Calculated properties

TaReTe4 in Pmmn by TASK -> onset of the high-absorption region (α ≥ 10/μm) 1.167 eV, optical reflectivity at a wavelength of 589 nm 38.67 %, n(589 nm) 4.126, extinction coefficient k at 589 nm 0.797, n(193 nm) 1.675, extinction coefficient k at 193 nm 2.261
C8H7ClO2Ru in P-1 by HSE06+D3(BJ) (remark: doubtful) -> hole effective mass (harmonic mean over directions) 7.915 mₑ
PtSbS in P213, no. 198 by LDA -> mean atomic volume 19.2 Å3/atom
Sc2ZrTaN4 in P2/m, +0.75% uniaxial strain along [001] by r2SCAN -> lattice parameter a 5.477 Å, b lattice parameter 3.157 Å, lattice parameter c 5.564 Å, mass per unit volume 7.648 g/cm³, mean nearest-neighbour (NN) spacing 2.231 Å, d_min(N–first shell) 2.217 Å
Fe-Pd compound Fe3Pd4 in R3, no. 146 by r2SCAN+rVV10 -> DOS spin polarization near EF -65.88 %, highest spin magnetic moment among all atomic sites 3.315 Bohr magnetons
In5N2As2Sb in Cm by r2SCAN -> density of states within about 0.2 eV of the Fermi energy 0.093 states/eV per atom
TiFe6Ge4Si2 in P6/mmm, no. 191, +1.5% uniaxial strain parallel to [1-100] by PBEsol (remark: doubtful) -> computed band-gap energy 0.00 eV
SbSe2 in C2/m, +3% biaxial strain in the (001) plane by rev-vdW-DF2 -> mean atomic volume 29.7 Å3/atom
Co2NiCu2 in C2/m by EAM (force field) -> G_VRH 67.15 GPa, VRH Young's modulus 175.0 GPa, ν_VRH 0.303, vL (polycrystal) 5.172 km/s, shear sound speed (polycrystalline) 2.748 km/s, Debye temperature ΘD from the average sound velocity 406.9 K
VW3Se7Te in P3m1, no. 156 by r2SCAN+D3(BJ) -> magnetization M 0.08 μB/atom
YLuMg2P2O2 in P2/m by PBEsol -> computed band-gap energy 1.78 eV
Sc2LiAgTe4 (scandium lithium silver telluride) in Ima2, no. 46 by HSE06 -> E_form -1.15 eV atom⁻¹
Sc4SeTe2 in R-3m, +1% biaxial strain in the (11-20) plane, other dimensions held by PBEsol -> mean nearest-neighbour (NN) spacing 2.825 Å, d_min(Se–first shell) 2.691 Å, distance from selenium to the furthest atom in its first coordination sphere 2.701 Å
Ca2PtO4 (calcium platinum oxide) in Cmmm, no. 65, P = 12 GPa by r2SCAN -> electron band mass 1.08 mₑ
Ag7AuCd2Sb (silver gold cadmium antimonide) in Cm, no. 8 by WC (remark: doubtful: it includes the strain energy of another functional's geometry) -> E_form -0.04 eV atom⁻¹
Nb-Ni compound NbNi3 in R-3m, no. 166 by WC -> computed band-gap energy 0.00 eV
Cd3Zn2Se4Te in R3m, no. 160 by r2SCAN+rVV10 -> E_form -0.66 eV atom⁻¹
FeInF6 (iron indium fluoride) in R-3m, no. 166 by PBEsol (remark: not the ground state) -> lowest ω_opt(Γ) (< 0 if imaginary) -120.1 1/cm
Y6FeAs2 (yttrium iron arsenide) in P-62m, no. 189 by r2SCAN -> density of states within about 0.2 eV of the Fermi energy 0.823 states/eV per atom, DOS spin polarization near EF 34.45 %, highest spin magnetic moment among all atomic sites 2.739 Bohr magnetons
SeOCl2 in P21/m, no. 11, P = 1 GPa by HSE06+D3(BJ) -> onset of the high-absorption region (α ≥ 10/μm) 4.427 eV, optical reflectivity at a wavelength of 589 nm 12.49 %, n(589 nm) 2.093, extinction coefficient k at 589 nm 0.000, n(193 nm) 1.497, extinction coefficient k at 193 nm 1.173
URhAl in P-62m, +2.25% uniaxial strain along [0001] by PBEsol -> density of states within about 0.2 eV of the Fermi energy 1.660 states/eV per atom, DOS spin polarization near EF 50.03 %, highest spin magnetic moment among all atomic sites 1.592 Bohr magnetons, strain energy Es 3.261 meV atom⁻¹, uniaxial stress (+ tensile, − compressive) 2.702 GPa; vs measured: unstrained URhAl (ZrNiAl type, P-62m): ordered moment = 0.94 μB (for U, polarized neutron diffraction)
α-Fe2O3 by vdW-DF-cx -> density of states within about 0.2 eV of the Fermi energy 1.268 states/eV per atom, DOS spin polarization near EF -18.81 %, highest spin magnetic moment among all atomic sites 3.287 Bohr magnetons; vs measured: ordered moment = 4.9 μB (α, for Fe)
LiRuO3 (lithium ruthenium oxide) in R-3, no. 148 by vdW-DF3-opt2 (remark: doubtful: the gap is so narrow that the bands may be crossed or inverted) -> computed lowest direct band-gap energy E_dir 0.096 eV
ScNiC2 in P4/nmm by PET-OMat-S (machine-learned potential) -> E_form -0.33 eV atom⁻¹